Simulation summary

Within RPBE//rev-vdW-DF2, CH₃CH₂I adsorbed on Ru(0001) precovered with 1.9 chd per nm² (1.59 nm² cell, chd: 1,3-cyclohexadiene) (remark: the same calculation in rev-vdW-DF2 missed its lab check on clean surfaces) is found to have an energy of adsorption (negative = exothermic) of -0.02 eV.
CH₄ on fluorinated bixbyite In₂O₃(111) (10.1 F/nm²) (intact molecule, surface coverage 0.56 nm^-2) was studied in r2SCAN+rVV10 (remark: not checked against measurements; one of several forms of this termination), where its adsorption energy, defined as E(adsorbate/surface) − E(surface) − E(free adsorbate) equals -0.31 eV.
octafluorocyclobutane adsorbed on aminated monoclinic HfO2(001), with 3.8 bridging NH2 and 3.8 bridging OH per nm² (intact molecule, surface coverage 0.95 nm^-2) was studied in HSE06-D3//r2SCAN+rVV10 (remark: not checked against measurements; the surface is metastable, as it has a lower form), where its adsorption energy, defined as E(adsorbate/surface) − E(surface) − E(free adsorbate) equals -0.39 eV.
MoO₂Br₂* on B-precovered Mo(321), 16.2 B nm⁻² (slab cell with a surface area of 1.11 nm²) was studied in r2SCAN+rVV10//rev-vdW-DF2 (remark: the same calculation in rev-vdW-DF2 missed its lab check on clean surfaces; it may split as it lands; the search may have missed a lower arrangement of the layer), where its energy of adsorption (negative = exothermic) equals -3.66 eV.